DFT results

| Compound | Symmetry | System | Theory | Result | measured |
|---|---|---|---|---|---|
| MgHgTe10 | C2/m, #12 | at 2 GPa | DFT (PBEsol) | cell parameter a 10.72 Å; b-axis lattice constant 7.781 Å; c lattice constant 8.802 Å; D_calc 7.027 g/cc; average nearest-neighbor distance 2.819 Å; min. Mg–1NN distance 2.920 Å | - |
| Ge5Si3 | P3m1, #156 | -1.2% uniaxial strain along [0001] | DFT (PBEsol) | cell parameter a 3.951 Å; c lattice constant 12.78 Å; D_calc 4.301 g/cc; average nearest-neighbor distance 2.396 Å; min. Ge–1NN distance 2.379 Å; maximum distance from Ge to its first-shell neighbors 2.455 Å | - |
| Ta2MoCo9 | R3m, #160 | - | DFT (PBEsol) | cell parameter a 5.066 Å; c lattice constant 18.40 Å; D_calc 12.04 g/cc; average nearest-neighbor distance 2.449 Å; min. Co–1NN distance 2.387 Å; maximum distance from Co to its first-shell neighbors 2.679 Å | - |
| ZnSiO3 | R32, #155 | -1% uniaxial strain along [0001] | DFT (PBEsol) | cell parameter a 4.927 Å; c lattice constant 12.65 Å; D_calc 5.302 g/cc; average nearest-neighbor distance 1.835 Å; min. Si–1NN distance 1.786 Å; maximum distance from Si to its first-shell neighbors 1.842 Å | unstrained ZnSiO3 (amorphous): density = 3.86 g/cm³ (glass) |